Simulation summary

With r2SCAN+rVV10, we obtain for a surface Hf atom (bonded to 6 O, and to O of the adsorbate; 1.9 Å below the adsorbate-free surface's top heavy atom) beside the adsorbed product of the step O-Ta(NMe2)4* + H2O → O-Ta(NMe2)3(OH)* + HNMe2 (earlier: Ta(NMe2)5 binds at O-H and loses NMe2 as HNMe2) on hydroxylated (1̄11) face of monoclinic-phase HfO₂ bearing 2.3 terminal and 2.3 bridging OH groups per square nanometer (coverage = 0.76/nm2) (remark: the product may have lower forms) a shortest bond length Hf-O of 2.04 Å, a longest bond length Hf-O of 2.24 Å and a bond length Hf-O (to the adsorbate) of 2.19 Å.